Computed values

tetragonal rutile SnO₂ (biaxially strained by -1.6% in the (001) plane) was studied in GLLB-SC, where its calculated energy band gap equals 3.2 eV. In experiments on SnO2 (P42/mnm), the band gap is 3.5 eV (n-type electrode).
Within r2SCAN meta-GGA, TiMo2ReS8 (P3m1) (on the lattice of ZrMo2ReS8) (remark: doubtful) is found to have an average DOS within approximately ±0.4 eV of the Fermi level of 0.238 states/eV per atom and a spin polarization near E_F of 36.17 %.
ordered ZnS₀.₅Te₀.₅ (P-4m2, no. 115) was studied in Stillinger-Weber (force field), where its bulk modulus K equals 89 GPa.
CdHgMg3Se5 (Imm2) was studied in PET-MAD-S 1.6 (machine-learned potential), where its G_Hill equals 16.41 GPa, its E_Hill equals 44.12 GPa, its polycrystalline Poisson's ratio ν (Hill average) equals 0.344, its polycrystalline longitudinal elastic wave velocity v_l equals 3.827 km s⁻¹, its transverse wave speed c_T in a polycrystalline solid equals 1.865 km s⁻¹ and its Debye temperature (elastic) equals 206.7 K.
Within WC, a sheet of Re2Se3Te is found to have an electronic DOS g(E_F) of 0.276 states/eV per atom.
GaAlO₃ (R3, no. 146) was studied in PET-OMAD-S (machine-learned potential), where its relative energy vs. R3c ordering equals 5.043 meV/atom.
Hf₂ZrTiO₈ (P-42m, no. 111) (biaxially strained by -1.5% in the (001) plane) was studied in DFT-LDA, where its strain component in the direction normal to (001) equals 1.069 %.
ordered Ge₀.₈₇₅Si₀.₁₂₅ (Cmm2, no. 35) was studied in r2SCAN meta-GGA, where its calculated energy band gap equals 0.2 eV.
Pd₃In₂ (R-3m, no. 166) was studied in DFT (PBE), where its average DOS within approximately ±0.2 eV of the Fermi level equals 0.412 states/eV per atom, its direction-averaged Drude plasma frequency equals 6.782 eV, its free-carrier plasma energy in the ab plane equals 6.873 eV, its Drude plasma frequency for light polarized along c equals 6.597 eV, its mean ρ_0 × λ over crystal directions equals 9.420 10⁻¹⁶ Ω m² and its basal-plane ρλ equals 9.103 10⁻¹⁶ Ω m².
TiSiO₄ (Cmmm, no. 65) was studied in DFT (PBE), where its directional harmonic mean hole mass ⟨1/m_h*⟩⁻¹ equals 1.765 m_e.
Within DFT (PBE), NaLiNi₂O₄ (C2/m, no. 12) (biaxially strained by +2% in the (001) plane, cell otherwise fixed) is found to have a mean distance to the closest neighbouring atom of 2.017 Å, a minimum distance from Li to its nearest neighbors of 2.246 Å and a first-shell Li bond distance (max.) of 2.283 Å.
Within DFT (PBE), Zr₅CrSb₂ (I4/mcm, no. 140) is found to have a magnetic moment of 0.0 μB per atom.
ordered In₀.₅Ga₀.₅P (Cm, no. 8) (at p = 0.5 GPa) was studied in DFT (PBEsol), where its directional harmonic mean hole mass ⟨1/m_h*⟩⁻¹ equals 0.173 m_e.
zinc-blende AlP (F-43m) (+1.5% uniaxial strain along [001]) was studied in PET-MAD-S 1.6+D3(BJ) (machine-learned potential), where its volume equals 20 Å³/atom.
Within MACE-MPA-0 (machine-learned potential), Te₂PbO₆ (P2₁/c, no. 14) (remark: doubtful: it relaxed to a cell whose proportions differ from the given one's by over 8%) is found to have a formation energy from the elements of -1.1 eV/atom.
Within r2SCAN meta-GGA, YSc₂N₃ (C2/m, no. 12) (biaxially strained by +0.5% in the (001) plane) (remark: without LO-TO splitting) is found to have an ω_max(Γ) of 620 cm^-1.